According to PBE+D3(BJ), orthorhombic Cu3PBi (space group Pmm2, orthorhombic) has a near-Fermi-level density of states (DOS, window half-width ≈ 0.2 eV) of 0.356 states/eV per atom.
At the GGA-PBE level, rhombohedral ZnPtAs2 (space group R3m, rhombohedral) shows a near-Fermi-level density of states (DOS, window half-width ≈ 0.2 eV) of 0.497 states/eV per atom and an average Fermi velocity of 6.000 10⁵ m/s.
According to GGA-PBE, orthorhombic Cr3GaB4 (space group Pmmm, orthorhombic) (ε_biax = +3.6% in the (001) plane) has a near-Fermi-level density of states (DOS, window half-width ≈ 0.2 eV) of 0.612 states/eV per atom.
At the r²SCAN level, 4H-Cu (space group P63/mmc, hexagonal) shows a near-Fermi-level density of states (DOS, window half-width ≈ 0.2 eV) of 0.294 states/eV per atom and an average Fermi velocity of 10.86 10⁵ m/s.
At the GGA-PBE level, monoclinic Hf3ZrC2N2 (space group C2/m, monoclinic) (ε_biax = +1.2% in the (001) plane) shows a near-Fermi-level density of states (DOS, window half-width ≈ 0.2 eV) of 0.241 states/eV per atom, an elastic strain energy of 5.814 meV atom⁻¹ and a half-trace of the in-plane stress tensor (compression negative) of 6.311 GPa.
At the GGA-PBEsol level, orthorhombic CoSi (space group Pnma, orthorhombic) shows a near-Fermi-level density of states (DOS, window half-width ≈ 0.2 eV) of 0.554 states/eV per atom, a spin polarisation near the Fermi level of -10.74 % and a largest local magnetic moment (spin contribution) of 0.186 μB.
At the GGA-PBE level, tetragonal SbGaP2 (space group P-4m2, tetragonal) shows a near-Fermi-level density of states (DOS, window half-width ≈ 0.2 eV) of 0.446 states/eV per atom and an average Fermi velocity of 5.191 10⁵ m/s.
At the LDA level, monoclinic CoNi3SiGe3 (space group Pm, monoclinic) shows a near-Fermi-level density of states (DOS, window half-width ≈ 0.2 eV) of 0.308 states/eV per atom.
At the vdW-DF level, tetragonal ordered PtCd0.5Zn0.5 (space group P4/mmm, tetragonal) shows a near-Fermi-level density of states (DOS, window half-width ≈ 0.2 eV) of 0.218 states/eV per atom and an average Fermi velocity of 10.95 10⁵ m/s.
At the AM05 level, a two-dimensional structure of NbS2 shows a near-Fermi-level density of states (DOS, window half-width ≈ 0.2 eV) of 0.853 states/eV per atom.
At the GGA-PBEsol level, rhombohedral ordered Zr0.5Ti0.5N (space group R-3m, rhombohedral) (ε_biax = +1.5% in the (0001) plane) shows a near-Fermi-level density of states (DOS, window half-width ≈ 0.2 eV) of 0.363 states/eV per atom, an elastic strain energy of 6.753 meV atom⁻¹ and a half-trace of the in-plane stress tensor (compression negative) of 6.830 GPa.
At the GGA-PBEsol level, monoclinic SnMoS2Se2 (space group P2/m, monoclinic) shows a near-Fermi-level density of states (DOS, window half-width ≈ 0.2 eV) of 0.574 states/eV per atom.
According to GGA-PBEsol, monoclinic ordered W0.6Mo0.4N (space group Cm, monoclinic) (ε_biax = -1% in the (100) plane) has a near-Fermi-level density of states (DOS, window half-width ≈ 0.2 eV) of 0.506 states/eV per atom, an elastic strain energy of 4.005 meV atom⁻¹ and a half-trace of the in-plane stress tensor (compression negative) of -6.534 GPa.
According to RPBE, NiAs-type MoN (space group P63/mmc, hexagonal) (ε_biax = +0.75% in the (0001) plane) has a near-Fermi-level density of states (DOS, window half-width ≈ 0.2 eV) of 0.471 states/eV per atom and an average Fermi velocity of 6.978 10⁵ m/s.
According to SCAN, TaHfN2 (space group P4/mmm) (remark: doubtful) has a near-Fermi-level density of states (DOS, window half-width ≈ 0.2 eV) of 0.349 states/eV per atom.
According to GGA-PBEsol, rhombohedral Ag (space group R-3m, rhombohedral) (at a pressure of 4 GPa) has a near-Fermi-level density of states (DOS, window half-width ≈ 0.2 eV) of 0.270 states/eV per atom and an average Fermi velocity of 13.03 10⁵ m/s.
According to WC, monoclinic SnIn (space group C2/m, monoclinic) has a near-Fermi-level density of states (DOS, window half-width ≈ 0.2 eV) of 0.471 states/eV per atom and an average Fermi velocity of 13.07 10⁵ m/s.
At the rSCAN level, tetragonal LaBiTi2O6 (space group P4/mmm, tetragonal) shows a near-Fermi-level density of states (DOS, window half-width ≈ 0.2 eV) of 0.505 states/eV per atom, a spin polarisation near the Fermi level of 47.61 % and a largest local magnetic moment (spin contribution) of 0.367 μB.
According to revPBE, Ti2CN (space group R-3m) has a near-Fermi-level density of states (DOS, window half-width ≈ 0.2 eV) of 0.340 states/eV per atom and an average Fermi velocity of 5.847 10⁵ m/s.
According to WC, a two-dimensional structure of ordered PtS0.5Te0.5 (uniaxial Δa/a_0 = -0.5%, with a the shortest lattice vector) has a near-Fermi-level density of states (DOS, window half-width ≈ 0.2 eV) of 0.556 states/eV per atom.
At the LDA level, hexagonal ZrSeTe (space group P-6m2, hexagonal) (at the lattice parameters of MoSeTe) shows a near-Fermi-level density of states (DOS, window half-width ≈ 0.2 eV) of 0.784 states/eV per atom.
According to GGA-PBE, tetragonal Fe5Co4Pt (space group P4/mmm, tetragonal) (remark: doubtful) has a near-Fermi-level density of states (DOS, window half-width ≈ 0.2 eV) of 0.736 states/eV per atom.
According to GGA-PBE, cubic CeZrNi4 (space group F-43m, cubic) (ε_biax = -3% in the (001) plane) has a near-Fermi-level density of states (DOS, window half-width ≈ 0.2 eV) of 1.437 states/eV per atom.
At the GGA-PBEsol level, VNb2CN2 (space group P-6m2) (on the lattice of TaNb2CN2) shows a near-Fermi-level density of states (DOS, window half-width ≈ 0.2 eV) of 0.478 states/eV per atom, a free-carrier plasma energy averaged over all directions of 3.534 eV, a bare in-plane plasma frequency ω_p,ab of 4.201 eV, a direction-averaged resistivity scaling figure of merit (ρ_0λ) of 15.34 10⁻¹⁶ Ω m², an in-plane ρλ product of 10.93 10⁻¹⁶ Ω m² and a product of resistivity and electron mean free path along the c direction of 79.35 10⁻¹⁶ Ω m².